Computed values

Ti3Al2N2 (R-3m) | r²SCAN+rVV10 (remark: the magnetic order is undecided) | largest atomic moment 0.13 μB | magnetisation 0.08 T | size of the spin polarisation at Fermi level 42 %
CsLa₂PS₂ (P6₃/mmc) | r²SCAN+rVV10 | density 4.56 g/cm³ | energy above competing phases 3 meV/atom | cohesive energy 5.22 eV/atom